Simulation summary

HSE run on diamond cubic elemental silicon, Pd-H pair (Pd(Si)–H(i)), charge 0, spin 1/2, about C1 symmetry, nucleus: Si with 1 H at 1.70 Å, 3 Si at 2.32 to 2.37 Å and 1 Pd at 2.44 Å, 4.04 Å from the atom with the most spin (remark: the isotropic part lacks core polarization) finished: ²⁹Si principal hyperfine coupling constant (smallest in magnitude) = -6.48 MHz, middle principal silicon-29 HFC value by magnitude = -7.96 MHz, largest-magnitude principal component of A(²⁹Si) = -40.5 MHz